r²SCAN predicts that Se substituting for As in SC16 GaAs (Pa-3) (substitution level 1/16) has a lattice parameter a of 6.986 Å, a mean dopant-site bond length (CN = 4) of 2.594 Å and an atomic volume change ΔΩ/Ω0 of 1.008 %.

GGA-PBEsol gives Ag substituting for Cu in KCuH2 (C2/m) (1 in 8) a lattice parameter a of 11.10 Å, a lattice constant b of 4.697 Å, a lattice parameter c of 5.619 Å, a mean dopant-site bond length (CN = 4) of 1.911 Å and an atomic volume change ΔΩ/Ω0 of 2.474 %.

HSE predicts that GaPO2S2 (P1) has a lattice parameter a of 5.155 Å, a lattice constant b of 5.401 Å and a lattice parameter c of 5.461 Å.

r²SCAN predicts that Sb substituting for Zn (site 2 of 2) in HZn2PO5 (P-1) (12.5% Sb) has a lattice parameter a of 5.690 Å, a lattice constant b of 5.750 Å, a lattice parameter c of 6.552 Å, a mean dopant-site bond length (CN = 5) of 2.390 Å and an atomic volume change ΔΩ/Ω0 of 5.390 %.

r²SCAN predicts that SrY2O4 (Cmcm) has a lattice parameter a of 3.366 Å, a lattice constant b of 11.16 Å, a lattice parameter c of 11.10 Å, a crystal density of 5.249 g/cm³, an average distance from each atom to its closest neighbor of 2.279 Å and an average distance d_avg from Sr to the 6 nearest atoms of 2.600 Å. In experiments on SrY2O4 (Pnma), the density is 5.28 g/cm³ (ceramic, 298 K, bulk density of sintered sample, 98.8% dense).

r²SCAN gives Cs substituting for Ba (9-fold site) in Ba4Zr3O10 (I4/mmm) (substitution level 1/8) a lattice parameter a of 4.203 Å, a lattice parameter c of 30.70 Å, a mean dopant-site bond length (CN = 9) of 2.988 Å and an atomic volume change ΔΩ/Ω0 of 1.370 %.

GGA-PBEsol gives a 2D form of AgBSe2 a lattice parameter a of 4.392 Å, a lattice constant b of 7.153 Å and a vertical distance between the top and bottom atoms of 3.210 Å.

r²SCAN predicts that Sn substituting for Ge in Si7C5Ge2 (Imm2) (1 in 4) has a lattice parameter a of 3.112 Å, a lattice constant b of 25.76 Å, a lattice parameter c of 4.688 Å, a mean dopant-site bond length (CN = 4) of 2.650 Å and an atomic volume change ΔΩ/Ω0 of 6.186 %.

r²SCAN+D3(BJ) predicts that Sb2AsTe2 (C2/m) has a lattice parameter a of 11.82 Å, a lattice constant b of 4.168 Å, a lattice parameter c of 13.53 Å, a crystal density of 6.279 g/cm³, an average distance from each atom to its closest neighbor of 2.725 Å and a β angle of the conventional unit cell of 114.5 deg.

GGA-PBEsol gives a slab model of the (001) surface of RhPt2Bi4 (thickness: approx. 12 Å, indexing: ordered cell) a lattice parameter a of 4.157 Å, a lattice constant b of 13.15 Å, an average distance from each atom to its closest neighbor of 2.693 Å and a vertical distance between the top and bottom atoms of 11.23 Å.

GGA-PBEsol gives Sn substituting for In (4-fold site) in Ba2Mg4In3Ga (C222) (substitution level 1/9) a lattice parameter a of 6.804 Å, a lattice constant b of 6.771 Å, a lattice parameter c of 12.21 Å, a mean dopant-site bond length (CN = 4) of 2.862 Å and an atomic volume change ΔΩ/Ω0 of -0.187 %.

GGA-PBEsol predicts that Bi substituting for Sb in AuSb (Pnma) (1 in 16) has a lattice parameter a of 8.216 Å, a lattice constant b of 3.822 Å, a lattice parameter c of 5.593 Å, a mean dopant-site bond length (CN = 6) of 2.945 Å and an atomic volume change ΔΩ/Ω0 of 0.525 %.

r²SCAN+rVV10 gives ZrSn2PtSe8 (C2) a lattice parameter a of 12.25 Å, a lattice constant b of 7.587 Å, a lattice parameter c of 6.488 Å, a crystal density of 6.362 g/cm³, an average distance from each atom to its closest neighbor of 2.590 Å and a β angle of the conventional unit cell of 90.03 deg.

r²SCAN predicts that TiMnCoGe (F-43m) has a lattice parameter a of 5.772 Å.

r²SCAN gives MgLa2N2 (I4/mmm) a lattice parameter a of 3.766 Å and a lattice parameter c of 13.75 Å.

r²SCAN+rVV10 predicts that Fe substituting for Ta in TaPtS2Se2 (P3m1) (substitution level 1/4) has a lattice parameter a of 3.528 Å, a lattice parameter c of 11.53 Å, a mean dopant-site bond length (CN = 6) of 2.437 Å and an atomic volume change ΔΩ/Ω0 of -1.273 %.